Computed values

The reaction MoO2Cl2 → MoO2Cl* + Cl* at a full inhibitor layer of (dimethylamino)trimethylsilane (bound by SiMe3(NMe2) + F* → C2H6N* + SiC3H9F; 2.5 per nm²), less one molecule per cell, on amorphous HfO2 with 6.7 F per nm² (1.19 nm² cell) was studied in r2SCAN+rVV10 (remark: one patch of a glass that a learned potential made; the slab has a lower form), where its net Bader charge of the reacting Hf atom at the TS equals 2.72 e, its net Bader charge of the reacting F atom at the TS equals -0.79 e, its net Bader charge of the reacting Mo atom at the TS equals 2.60 e and its net Bader charge of the reacting Cl atom at the TS equals -0.65 e.
The reaction HfCl4 → HfCl3* + Cl* at a full inhibitor layer of aniline (bound by aniline → C6H6N* + ½ H2; 3.9 per nm²), less one molecule per cell, on bare TaN(100), cubic phase, distorted (1.54 nm² surface unit cell) was studied in r2SCAN+rVV10 (remark: its electronic state is in doubt; the ideal slab's distortion is peculiar to this cell), where its net Bader charge of the reacting Hf atom at the TS equals 2.19 e and its net Bader charge of the reacting Cl atom at the TS equals -0.69 e.